When AuCu3-type uranium trialuminide (111) (9.7 Å thick layer) is calculated with LDA (remark: not the ground state; doubtful), the E$_{vac}$ − E$_{F}$ is 3.8 eV.
When the (110) surface of MgPdAuZn in F-43m (8.8 Å film) is calculated with rMS-RPBEl, the E$_{vac}$ − E$_{F}$ is 4.2 eV.
We ran HSE06 on InAuNiSn (010) in C2/m (6.2 Å thick layer) and found that its E$_{vac}$ − E$_{F}$ is 4.4 eV.
We ran r²SCAN+rVV10 on LiZrRhSn (110) in F-43m (6.8 Å thick layer) and found that its E$_{vac}$ − E$_{F}$ is 3.3 eV.
We ran mBEEF on La$_{3}$AuAl$_{3}$Si$_{2}$ (10-10) in P-62m (6.2 Å thick layer) and found that its E$_{vac}$ − E$_{F}$ is 2.6 eV.
We ran r²SCAN+rVV10 on a nanosheet of NbWS$_{4}$ in Cm (2-layer) and found that its E$_{vac}$ − E$_{F}$ is 6.1 eV.
We ran r2SCAN on the (100) surface of Fe2Co3Ni2 in C2/m (3.8 Å film) and found that its E$_{vac}$ − E$_{F}$ is 4.2 eV.
We ran WC on the (001) surface of YZr4N4 in I4/m (6.8 Å film) and found that its E$_{vac}$ − E$_{F}$ is 2.0 eV.
When Hf$_{2}$Ru$_{6}$C (111) in Fm-3m (4.6 Å thick layer) is calculated with r2SCAN, the E$_{vac}$ − E$_{F}$ is 4.7 eV.
When MgYGe (001) in I4/mmm (22.7 Å thick layer) is calculated with HSEsol, the E$_{vac}$ − E$_{F}$ is 3.0 eV.
When VHfTaC$_{3}$ (100) in I4mm (7.8 Å thick layer) is calculated with PBEsol, the E$_{vac}$ − E$_{F}$ is 3.9 eV.
We ran r²SCAN+rVV10 on a (11-20) film of PdTe (about 10 Å thick) and found that its E$_{vac}$ − E$_{F}$ is 4.7 eV.
We ran HISS on the (110) surface of IrPdCuGa in F-43m (6.3 Å film) and found that its E$_{vac}$ − E$_{F}$ is 5.1 eV.
We ran HSE06 on the (010) surface of zirconium monogermanide (ZrGe) in Cmcm (10.1 Å thick layer) and found that its E$_{vac}$ − E$_{F}$ is 3.3 eV.
We ran PBEsol on a neutral S vacancy in a sheet of Ni2Se3S (36-atom cell) (remark: doubtful) and found that its E$_{vac}$ − E$_{F}$ is 5.2 eV.
When the (110) surface of Heusler Co2MnGa in Fm-3m (4.0 Å film) is calculated with PBEsol, the E$_{vac}$ − E$_{F}$ is 4.7 eV.